{"compound": "O-MoOF3*-bearing amorphous SiO2 surface with 4.1 OH per nm², made by O-H* + MoOF4 → O-MoOF3* + HF", "system": "H2 adsorbed, A = 1.45 nm² per cell", "method": "ωB97M-V//r2SCAN+rVV10", "remark": "not checked against measurements; one patch of a glass that a learned potential made; the slab has a lower form", "molecular ΔE_ads (negative for binding) [eV]": -0.11}
{"compound": "monoclinic HfO2(-111) hydroxylated to 2.3 OH/nm² at terminal sites and 2.3 OH/nm² at bridging sites", "system": "HfCl4 adsorbed, A = 1.31 nm² per cell", "method": "ωB97M-V//r2SCAN+rVV10", "remark": "not checked against measurements", "molecular ΔE_ads (negative for binding) [eV]": -3.20}
{"compound": "clean Mo(110) surface", "system": "dicarbonyl(methylcyclopentadienyl)(nitrosyl)molybdenum adsorbed on a full inhibitor layer of bis(dimethylamino)dimethylsilane (bound by SiMe2(NMe2)2 → SiC6H17N2* + ½ H2; 2.0 per nm²), less one molecule per cell,, A = 1.54 nm² per cell", "method": "optB88-vdW//r2SCAN+rVV10", "remark": "not checked against measurements; the adsorbed molecule has taken so much charge that it has all but reacted", "molecular ΔE_ads (negative for binding) [eV]": -5.92}
{"compound": "a-Si3N4 with an areal density of 4.3 per nm² for NH2 and 4.3 per nm² for NH", "system": "bis(ethylcyclopentadienyl)ruthenium adsorbed on a full inhibitor layer of CF3COOH (bound by CF3COOH + NH2* → C2O2F3* + NH3; 3.4 per nm²), A = 1.16 nm² per cell", "method": "r2SCAN+rVV10", "remark": "not checked against measurements; one patch of a glass that a learned potential made; the slab has a lower form", "molecular ΔE_ads (negative for binding) [eV]": -0.79}
{"compound": "clean Ru(0001) surface", "system": "tetrakis(dimethylamido)titanium adsorbed on a full inhibitor layer of acetic acid (bound by AcOH → C2H3O2* + ½ H2; 7.6 per nm²), less one molecule per cell,, A = 1.57 nm² per cell", "method": "rev-vdW-DF2//r2SCAN+rVV10", "remark": "not checked against measurements", "molecular ΔE_ads (negative for binding) [eV]": -0.49}
{"compound": "clean W(110) surface", "system": "tetrakis(ethylmethylamido)hafnium adsorbed on a full inhibitor layer of butanal (bound by butanal → C4H7O* + ½ H2; 4.0 per nm²), less one molecule per cell,, A = 1.48 nm² per cell", "method": "r2SCAN+rVV10", "remark": "not checked against measurements", "molecular ΔE_ads (negative for binding) [eV]": -1.12}
{"compound": "TiN(111) capped by 1 ML O in the next-layer N positions, with one in three O bearing H", "system": "dicarbonyl(methylcyclopentadienyl)(nitrosyl)molybdenum adsorbed, A = 0.93 nm² per cell", "method": "r2SCAN+rVV10", "remark": "not checked against measurements", "molecular ΔE_ads (negative for binding) [eV]": -0.92}
{"compound": "clean Cu(111) surface", "system": "tetrakis(dimethylamido)hafnium adsorbed on a full inhibitor layer of trichloro(propyl)silane (bound by Si(nPr)Cl3 → SiC3H7Cl2* + Cl*; 2.0 per nm²), less one molecule per cell,, A = 1.48 nm² per cell", "method": "optB88-vdW//r2SCAN+rVV10", "remark": "not checked against measurements", "molecular ΔE_ads (negative for binding) [eV]": -1.54}
{"compound": "Cu native-oxide surrogate, Cu2O(100) with 5.6 bridging OH per square nanometer", "system": "MoCl5 adsorbed, A = 1.43 nm² per cell", "method": "HSE06-D3(BJ)//r2SCAN+rVV10", "remark": "not checked against measurements; an electron probably moves on adsorption; includes a rearrangement of the surface; its electronic state is in doubt", "molecular ΔE_ads (negative for binding) [eV]": -2.59}
{"compound": "a-TiO2 (4.1 OH/nm²)", "system": "bis(ethylbenzene)molybdenum adsorbed, A = 1.46 nm² per cell", "method": "optB88-vdW//r2SCAN+rVV10", "remark": "not checked against measurements; an electron probably moves on adsorption; one patch of a glass that a learned potential made; the adsorbed molecule is an ion", "molecular ΔE_ads (negative for binding) [eV]": -1.95}
{"compound": "a-Al2O3 (7.2 OH/nm²)", "system": "MoO2Cl2 adsorbed on a full inhibitor layer of HCOOH (bound by HCOOH + OH* → CHO2* + H2O; 4.5 per nm²), less one molecule per cell,, A = 1.11 nm² per cell", "method": "r2SCAN+rVV10", "remark": "not checked against measurements; one patch of a glass that a learned potential made; the slab has a lower form", "molecular ΔE_ads (negative for binding) [eV]": -0.91}